Computed values

| Compound | Symmetry | Functional | net magnetic moment μ [μ_B/atom] | expt. |
|---|---|---|---|---|
| C14H8CuN4S2 | C2/c | r²SCAN+rVV10 | 0.03 | - |
| cubic RhSi64 | P-43m | r2SCAN | 0.00 | - |
| orthorhombic Ba2Np2O7 | Imma | r²SCAN+U | 0.36 | - |
| tetragonal Sc2Fe5GaB2 | P4/mbm | r2SCAN | 0.77 | - |
| V3Ni4Pt4 | Immm | r2SCAN | 0.14 | - |
| A-site-ordered perovskite YCu3Mn4O12 | Im-3 | r²SCAN+U | 0.50 | saturation moment per atom = 0.47 μB (distorted perovskite, NaMn7O12 type, 4.2 K, magnetisation isotherms) |
| UTe4Br5 | P-1 | r²SCAN+rVV10 | 0.00 | - |
| rhombohedral FrAmO2(NO3)3 | R-3c | r2SCAN | 0.19 | - |
| orthorhombic Mn2FeAl | Imm2 | r2SCAN | 0.00 | - |
| triclinic K2MnSi4O10 | P-1 | r²SCAN+U | 0.29 | - |
| monoclinic TlAgPuBr5 | C2/c | r²SCAN+U | 0.62 | - |
| triclinic Sr3LaMn2W2O12 | P1 | r²SCAN+U | 0.00 | - |
| tetragonal V7Ni | I4/mmm | r2SCAN | 0.00 | - |
| monoclinic Ni3Rh7 | C2/m | r2SCAN | 0.64 | - |
| ScCoH3 | Cmcm | r2SCAN | 0.00 | - |
| tetragonal YZrZn2 | P4/mmm | r2SCAN | 0.00 | - |
| monoclinic SrCrP2O7 | P21/c | r²SCAN+U | 0.00 | - |
| orthorhombic ScFeGa2 | Cmcm | r2SCAN | 0.55 | - |
| tetragonal Zr4FeSi | P4/mcc | r2SCAN | 0.14 | - |
| hexagonal Gd2Ni12P7 | P-6 | r2SCAN | 0.00 | - |
| orthorhombic Y4C2Te | Cmcm | r2SCAN | 0.00 | - |
| triclinic K4CuGe2O7 | P-1 | r2SCAN | 0.00 | - |
| orthorhombic ScFeZn | Imma | r2SCAN | 0.00 | - |
| cubic YTiZn4 | F-43m | r2SCAN | 0.44 | - |
| tetragonal FeNi12Si3 | P4/mmm | r2SCAN | 0.40 | - |
| orthorhombic CrTa2O5N | Cmmm | r²SCAN+U | 0.00 | - |
| cubic Cs2NaZrBr6 | Fm-3m | r²SCAN+rVV10 | 0.00 | - |
| cubic RaLaCrTiO6 | F-43m | r²SCAN+U | 0.00 | - |
| orthorhombic Ca5Sn4 | Pnma | r2SCAN | 0.03 | - |
| trigonal CsKIrF6 | P312 | r2SCAN | 0.11 | - |
| Li4MnWO6 | C2 | r²SCAN+U | 0.42 | - |
| monoclinic Ga2V2O7 | C2/c | r²SCAN+U | 0.18 | - |